DFT results

orthorhombic NOTi3 (Imm2) was studied in r2SCAN, where its net spin moment equals 0.00 μ_B/atom.
Bi15Sc16TaS48 (R3) was studied in r2SCAN (remark: the magnetic order is undecided), where its net spin moment equals 0.03 μ_B/atom.
Within r2SCAN, hexagonal P3SmZn3 (P63/mmc) (remark: 4f moments left out) is found to have a net spin moment of 0.00 μ_B/atom.
AlS (R3m) was studied in rev-vdW-DF2, where its net spin moment equals 0.00 μ_B/atom.
monoclinic Br6GdRb3 (C2) was studied in r²SCAN+rVV10 (remark: the magnetic order is undecided), where its net spin moment equals 0.70 μ_B/atom.
Within HSE06, orthorhombic GeO4Si (Cmcm) is found to have a net spin moment of 0.00 μ_B/atom.
Within r²SCAN+rVV10, monoclinic CCs2O3 (P21/c) is found to have a net spin moment of 0.00 μ_B/atom.
Re3Pd (P63/mmc) was studied in r2SCAN, where its net spin moment equals 0.00 μ_B/atom.
orthorhombic Ba8O48SnSr8Ti15 (Imm2) was studied in r²SCANh, where its net spin moment equals 0.00 μ_B/atom.
hexagonal K3Rb3S4Se2 (P-62m) was studied in r²SCAN+rVV10, where its net spin moment equals 0.00 μ_B/atom.
trigonal FeO6SbSn (P-31c) was studied in HSE06, where its net spin moment equals 0.00 μ_B/atom.
Within r2SCAN, NiAs-type PV (P63/mmc) is found to have a net spin moment of 0.00 μ_B/atom.